Computed values

We ran r2SCAN-L on Ag3In2 (space group P-3m1) (remark: doubtful: it includes the strain energy of another functional's geometry) and found that its energy relative to the Fddd structure is -45.42 meV/atom. When TaSn$_2$ (space group P6$_2$22) is calculated with LDA (remark: doubtful: it includes the strain energy of another functional's geometry), the energy relative to the Fddd structure is 100.0 meV/atom.